Formula  Case  Theory  Remark  Segregation energy at the most stable site, relative to a substitutional site in bulk Cu (negative = favorable segregation) [eV]
grain-boundary Al in fcc Cu (Σ27 symmetric tilt, (115) plane, [1-10] axis)  one solute atom per 1.00 nm²  r²SCAN  this method missed its lab check  -0.12